## substitutional P on Si sites at the MoSi2(110)/TiN(111) interface (tetragonal MoSi2, Ti-terminated TiN), one solute atom per 0.71 nm², with TiN strained 0.9% and 0.6% to fit a 4:9 surface-cell match at 0.1° rotation
RPBE results
remark: not checked against measurements; an idealized interface, with no sites tried inside the TiN
segregation energy at the most stable site, relative to a substitutional site in bulk MoSi2 (negative = favorable segregation): -0.61 eV

## B substituting for Si at the (112)[1-10] symmetric tilt grain boundary in C11b MoSi2, substituting for Si on the boundary plane, one solute atom per 0.82 nm²
r2SCAN results
remark: not checked against measurements; the solute relaxes over 1 Å off that site
energy change on moving the solute from a substitutional site in bulk MoSi2 to the segregation site: -1.34 eV